Computed values

At the r²SCAN level, an O atom (of a hydroxyl; neighbours Ga at 1.87 Å (which has 4 O), Zn at 2.01 Å (4 O), Zn at 2.19 Å (5 O); H at 1.027 Å; 1.03 Å from the defect) at interstitial H (charge -1; as a hydroxyl; nearest metals Ga at 2.4 Å, Zn at 2.5 Å, Zn at 2.5 Å, Ga at 2.6 Å and Ga at 2.7 Å) in amorphous Ga-Zn-O with Ga:Zn = 5:1 (remark: such values missed their lab check; a learned potential made the glass; metals trap two of the electrons; includes a lasting rearrangement of the glass) shows an oxygen-17 quadrupolar coupling C_Q of -3.30 MHz and an electric field gradient asymmetry parameter of 0.48. At the LAK on r2SCAN geometries level, an O atom (bonded to 1 In and 3 Zn at 2.00 to 2.31 Å) in amorphous In-Zn-O with In:Zn = 1:3 (undefected host, quenched structure no. 6) (remark: such values missed their lab check; a learned potential made the glass) shows an oxygen-17 quadrupolar coupling C_Q of -2.68 MHz. According to LAK on r2SCAN geometries, an O atom (bonded to 1 In and 2 Ga; 2.43 Å from the defect) at interstitial H (charge -1; as a hydroxyl; nearest metals Ga at 2.4 Å, In at 2.7 Å, In at 2.8 Å, Ga at 3.0 Å and Ga at 3.1 Å) in amorphous In-Ga-O with In:Ga = 1:1 (remark: such values missed their lab check; a learned potential made the glass; it may ionize in a larger cell; metals trap two of the electrons, and in HSE06 such forms are almost never as stable as charge +1) has an oxygen-17 quadrupolar coupling C_Q of 3.78 MHz. According to LAK on r2SCAN geometries, an O atom (bonded to 3 In and 1 Ga; 3.94 Å from the defect) at an O vacancy holding one H (charge -1; as H on metal; the missing O was bonded to 2 In and 1 Ga; nearest metals Ga at 1.6 Å, In at 1.9 Å, In at 2.4 Å, In at 3.1 Å and Ga at 3.1 Å) in amorphous In-Ga oxide (In:Ga = 2:1) (remark: such values missed their lab check; a learned potential made the glass; metals trap two of the electrons, and in HSE06 such forms are almost never as stable as charge +1; the sign means little, as η is near 1) has an oxygen-17 quadrupolar coupling C_Q of -1.61 MHz. At the r²SCAN level, an O atom (bonded to 2 In and 1 Ga; 3.66 Å from the defect) at interstitial H (charge -1; as a hydroxyl; nearest metals Ga at 2.3 Å, Ga at 2.6 Å, In at 2.7 Å, Ga at 2.8 Å and Ga at 3.1 Å) in amorphous In-Ga-O with In:Ga = 1:5 (remark: such values missed their lab check; a learned potential made the glass; metals trap two of the electrons, and in HSE06 such forms are almost never as stable as charge +1) shows an oxygen-17 quadrupolar coupling C_Q of 4.22 MHz and an electric field gradient asymmetry parameter of 0.43. At the r²SCAN level, an O atom (bonded to 3 Ga; 3.04 Å from the defect) at an O vacancy (charge 0; the missing O was bonded to 2 In and 2 Ga; nearest metals Ga at 1.5 Å, In at 1.8 Å, In at 2.2 Å, Ga at 2.5 Å and Ga at 3.7 Å) in amorphous In-Ga oxide (In:Ga = 1:2) (remark: such values missed their lab check; a learned potential made the glass) shows an oxygen-17 quadrupolar coupling C_Q of 5.32 MHz and an electric field gradient asymmetry parameter of 0.24. At the LAK on r2SCAN geometries level, an O atom (bonded to 1 In, 1 Ga and 1 Zn; 3.88 Å from the defect) at interstitial H (charge +1; as a hydroxyl; nearest metals Ga at 2.4 Å, Ga at 2.6 Å, Ga at 2.8 Å, In at 3.1 Å and Zn at 3.1 Å) in amorphous In-Ga-Zn-O (In:Ga:Zn = 2:1:1) (remark: such values missed their lab check; a learned potential made the glass) shows an oxygen-17 quadrupolar coupling C_Q of 4.52 MHz. According to LAK on r2SCAN geometries, an O atom (bonded to 2 In and 1 Ga; 2.40 Å from the defect) at an O vacancy holding two H (charge 0; as two H on metals; the missing O was bonded to 2 In and 2 Ga; nearest metals Ga at 2.2 Å, In at 2.3 Å, In at 2.4 Å, Ga at 2.5 Å and In at 3.4 Å) in amorphous In-Ga-Zn-O (In:Ga:Zn = 2:3:1) (remark: such values missed their lab check; a learned potential made the glass) has an oxygen-17 quadrupolar coupling C_Q of 5.35 MHz. At the r2SCAN with semicore states level, an O atom (bonded to 2 Ga and 1 Zn at 1.83 to 2.02 Å) in amorphous Ga-Zn oxide (Ga:Zn = 2:1) (defect-free, quenched sample 6) (remark: such values missed their lab check; a learned potential made the glass) shows an oxygen-17 quadrupolar coupling C_Q of 6.20 MHz. According to r²SCAN, an O atom (bonded to 2 In and 1 Ga; 3.34 Å from the defect) at interstitial H (charge -1; as a hydroxyl; nearest metals Ga at 2.7 Å, Ga at 2.7 Å, In at 2.8 Å, In at 2.8 Å and Ga at 3.2 Å) in amorphous In-Ga-O with In:Ga = 3:1 (remark: such values missed their lab check; a learned potential made the glass; metals trap two of the electrons, and in HSE06 such forms are almost never as stable as charge +1; includes a lasting rearrangement of the glass) has an oxygen-17 quadrupolar coupling C_Q of 5.13 MHz and an electric field gradient asymmetry parameter of 0.40. At the r²SCAN level, an O atom (bonded to 3 Ga; 3.66 Å from the defect) at an O vacancy holding two H (charge +2; as one H on metal and a hydroxyl; the missing O was bonded to 3 Ga; nearest metals Ga at 1.7 Å, Ga at 2.1 Å, Ga at 2.9 Å, Ga at 3.3 Å and Ga at 3.4 Å) in Ga₂O₃ in the amorphous phase (remark: such values missed their lab check; a learned potential made the glass) shows an oxygen-17 quadrupolar coupling C_Q of 7.09 MHz and an electric field gradient asymmetry parameter of 0.16. According to r²SCAN, an O atom (bonded to 1 Ga and 3 Zn; to 1 Ga and 2 Zn without the defect; 3.36 Å from the defect) at an O vacancy holding one H (charge -1; as H on metal; the missing O was bonded to 1 Ga and 3 Zn; nearest metals Ga at 1.8 Å, Zn at 2.1 Å, Zn at 2.2 Å, Zn at 2.8 Å and Zn at 3.2 Å) in amorphous Ga-Zn oxide (Ga:Zn = 1:2) (remark: such values missed their lab check; a learned potential made the glass; metals trap two of the electrons, and in HSE06 such forms are almost never as stable as charge +1) has an oxygen-17 quadrupolar coupling C_Q of 4.37 MHz and an electric field gradient asymmetry parameter of 0.61. At the HSE06 on r2SCAN geometries level, an O atom (bonded to 1 In and 2 Ga; 2.76 Å from the defect) at an O vacancy (charge 0; the missing O was bonded to 1 In and 2 Ga; nearest metals Ga at 1.5 Å, In at 1.9 Å, Ga at 2.2 Å, Ga at 3.4 Å and Ga at 3.5 Å) in amorphous In-Ga-Zn oxide (In:Ga:Zn = 3:2:1) (remark: such values missed their lab check; a learned potential made the glass) shows an oxygen-17 quadrupolar coupling C_Q of 4.46 MHz. At the HSE06 on r2SCAN geometries level, an O atom (bonded to 3 In; 3.53 Å from the defect) at interstitial H (charge -1; as a hydroxyl; nearest metals In at 2.4 Å, In at 2.7 Å, In at 2.7 Å, In at 3.3 Å and In at 3.4 Å) in amorphous In-Zn-O with In:Zn = 2:1 (remark: such values missed their lab check; a learned potential made the glass; it may ionize in a larger cell; metals trap two of the electrons, and in HSE06 such forms are almost never as stable as charge +1) shows an oxygen-17 quadrupolar coupling C_Q of 4.33 MHz. At the r²SCAN level, an O atom (neighbours Ga at 1.87 Å (which has 4 O), Ga at 1.90 Å (3 O), Zn at 2.05 Å (4 O); 2.06 Å from the defect) at an O vacancy (charge 0; the missing O was bonded to 2 Ga and 1 Zn; nearest metals Ga at 1.4 Å, Zn at 1.9 Å, Ga at 2.0 Å, Ga at 3.3 Å and Ga at 3.4 Å) in amorphous Ga-Zn-O with Ga:Zn = 1:1 (remark: such values missed their lab check; a learned potential made the glass) shows an oxygen-17 quadrupolar coupling C_Q of 6.00 MHz and an electric field gradient asymmetry parameter of 0.34. According to r²SCAN, an O atom (bonded to 3 In and 1 Zn; 3.51 Å from the defect) at interstitial H (charge -1; as H on metal; nearest metals In at 1.9 Å, In at 2.0 Å, Zn at 2.7 Å, In at 2.9 Å and In at 3.5 Å) in amorphous In-Zn-O with In:Zn = 5:1 (remark: such values missed their lab check; a learned potential made the glass; usually not the lowest form at this charge; includes a lasting rearrangement of the glass) has an oxygen-17 quadrupolar coupling C_Q of -2.59 MHz and an electric field gradient asymmetry parameter of 0.70. According to r²SCAN, an O atom (bonded to 1 In and 2 Ga; 2.39 Å from the defect) at an O vacancy with one H 3.0 Å away (charge -1; as H on metal; the missing O was bonded to 1 In, 1 Ga and 1 Zn; the metals nearest to the vacant site are Zn at 1.6 Å, In at 2.0 Å, Ga at 2.5 Å, Zn at 3.1 Å and Zn at 3.5 Å) in amorphous InGaZnO4 (cooled at 270 K/ps) (remark: such values missed their lab check; a learned potential made the glass; it may ionize in a larger cell; metals trap two of the electrons, and in HSE06 such forms are almost never as stable as charge +1; includes a lasting rearrangement of the glass) has an oxygen-17 quadrupolar coupling C_Q of 6.00 MHz and an electric field gradient asymmetry parameter of 0.33. At the r²SCAN level, an O atom (neighbours Zn at 1.91 Å (which has 4 O), In at 2.06 Å (5 O), In at 2.19 Å (4 O); 3.68 Å from the defect) at an O vacancy holding one H (charge -1; as H on metal; the missing O was bonded to 3 In and 1 Zn; nearest metals In at 1.9 Å, Zn at 2.2 Å, In at 2.3 Å, In at 2.5 Å and Ga at 3.2 Å) in amorphous In-Ga-Zn oxide (In:Ga:Zn = 4:1:1) (remark: such values missed their lab check; a learned potential made the glass; it may ionize in a larger cell; metals trap two of the electrons, and in HSE06 such forms are almost never as stable as charge +1) shows an oxygen-17 quadrupolar coupling C_Q of 4.45 MHz and an electric field gradient asymmetry parameter of 0.48. At the LAK on r2SCAN geometries level, an O atom (bonded to 4 In; 3.56 Å from the defect) at an O vacancy (charge +2; the missing O was bonded to 4 In; nearest metals In at 2.5 Å, In at 2.5 Å, In at 2.5 Å, In at 2.7 Å and In at 3.5 Å) in In₂O₃ in the amorphous phase (remark: such values missed their lab check; a learned potential made the glass) shows an oxygen-17 quadrupolar coupling C_Q of -3.04 MHz. According to HSE06 on r2SCAN geometries, an O atom (bonded to 4 Zn; 3.49 Å from the defect) at interstitial H (charge -1; as a hydroxyl; nearest metals Zn at 2.4 Å, Zn at 2.6 Å, Zn at 2.7 Å, Zn at 2.9 Å and Zn at 3.0 Å) in amorphous In-Zn-O with In:Zn = 1:5 (remark: such values missed their lab check; a learned potential made the glass; it may ionize in a larger cell; metals trap two of the electrons, and in HSE06 such forms are almost never as stable as charge +1) has an oxygen-17 quadrupolar coupling C_Q of -1.24 MHz. At the r²SCAN level, an O atom (bonded to 1 In, 1 Ga and 1 Zn; 3.22 Å from the defect) at an O vacancy holding one H (charge -1; as H on metal; the missing O was bonded to 4 In; nearest metals In at 2.1 Å, In at 2.1 Å, In at 2.5 Å, In at 2.6 Å and In at 2.8 Å) in amorphous In-Ga-Zn-O (In:Ga:Zn = 3:1:1) (remark: such values missed their lab check; a learned potential made the glass; it may ionize in a larger cell; metals trap two of the electrons, and in HSE06 such forms are almost never as stable as charge +1) shows an oxygen-17 quadrupolar coupling C_Q of 4.52 MHz and an electric field gradient asymmetry parameter of 0.47. According to LAK on r2SCAN geometries, an O atom (bonded to 1 Ga and 3 Zn; 3.83 Å from the defect) at interstitial H (charge +1; as a hydroxyl; nearest metals Zn at 2.4 Å, Zn at 2.5 Å, Zn at 2.6 Å, Zn at 2.6 Å and Ga at 2.8 Å) in amorphous Ga-Zn-O with Ga:Zn = 1:5 (remark: such values missed their lab check; a learned potential made the glass) has an oxygen-17 quadrupolar coupling C_Q of -2.23 MHz. At the HSE06 on r2SCAN geometries level, an O atom (bonded to 2 In, 1 Ga and 1 Zn; 2.88 Å from the defect) at an O vacancy holding one H (charge -1; as H on metal; the missing O was bonded to 2 In and 2 Zn; nearest metals Zn at 1.8 Å, Zn at 1.9 Å, In at 2.4 Å, In at 3.1 Å and Zn at 3.5 Å) in amorphous In-Ga-Zn-O (In:Ga:Zn = 2:1:3) (remark: such values missed their lab check; a learned potential made the glass; the structure isn't a minimum in HSE06; it may ionize in a larger cell; metals trap two of the electrons, and in HSE06 such forms are almost never as stable as charge +1) shows an oxygen-17 quadrupolar coupling C_Q of 2.26 MHz. At the LAK on r2SCAN geometries level, an O atom (bonded to 1 In and 2 Zn; 2.15 Å from the defect) at interstitial H (charge +1; as a hydroxyl; nearest metals Ga at 2.5 Å, In at 2.7 Å, In at 3.0 Å, Zn at 3.0 Å and Ga at 3.1 Å) in amorphous In-Ga-Zn-O (In:Ga:Zn = 1:2:1) (remark: such values missed their lab check; a learned potential made the glass) shows an oxygen-17 quadrupolar coupling C_Q of 4.42 MHz.